Q: What does DD-RSH-CAM give for triclinic AlVO4 [P-1]?
A: The theoretical DD-RSH-CAM direct–fundamental gap difference Eg,dir − Eg is 0.04 eV.